Calculated properties

Calculations on Ga substituting for In (site 4 of 4) in In4AlAsSb4 [P1] (1 in 12) with HSE06 hybrid DFT (remark: doubtful: it includes the strain energy of another functional's geometry) yield a substitutional energy of -0.06 eV.

With r2SCAN meta-GGA, we obtain for Ru substituting for V in L10 VIr [P4/mmm] (1 in 16) a unit-cell parameter a of 2.734 Å, a c-axis length of 3.658 Å, an average bond length at the dopant site (12 nearest neighbors) of 2.657 Å and a change in average atomic volume of 0.212 %.

With DFT-LDA, we obtain for the tetragonal Zr4CN3 (110) surface [#123] (4.6 Å thick film) (remark: doubtful: it includes the strain energy of another functional's geometry) a surface energy of 1.96 J/m2.

Calculations on the point defect Te_{At} (site 3 of 3) in monoclinic TaAt4 [#12] (on 1 of 24 sublattice sites) with HSE06+D3(BJ) yield a calculated largest energy gap near the Fermi level of 0.434 eV and a calculated energy gap between occupied and unoccupied states of 0.000 eV.

With HSE06 hybrid DFT, we obtain for monoclinic ZnMgC2N4 [#10] a ρ_calc of 3.252 g/cm^3, a ⟨d_NN⟩ of 1.464 Å, a mean bond length at the Mg site for 6-fold coordination of 2.194 Å and a mean bond length at the Zn site for 6-fold coordination of 2.197 Å.

With HSE06+D3, we obtain for a sheet of Sb2SSeTe [Cm] (2 layers) a calculated E_gap of 0.57 eV.

Calculations on a freestanding sheet of orthorhombic CoTeBr [#59] (1-layer) with rVV10 yield a cleavage energy E_cl of 0.40 J/m2.

With r2SCAN meta-GGA, we obtain for cubic intermetallic TaWCr2 [#225] a calculated E_gap of 0.00 eV.